Computed values

compound & case & theory & isotropic hyperfine parameter A$_{iso}$ of ¹⁴N [MHz] & axial part b of the ¹⁴N hyperfine interaction (A∥ = a$_{iso}$ + 2b) [MHz] & quadrupolar coupling constant C$_{Q}$ for nitrogen-14 [MHz] & spin density integrated over the atom's Voronoi cell [electrons] \\
\hline
zinc blende BN & oxygen-on-nitrogen substitution adjacent to a boron vacancy defect (O$_\text{N}$–Vac$_\text{B}$), charge -1, spin 1/2, about Cs symmetry, nucleus: N with 4 B at 1.56 to 1.59 Å, 2.44 Å from the atom with the most spin, mean of 2 alike & DD-PBE0 on HSE06 geometries & 7.45 & 2.49 & 0.16 & 0.039 \\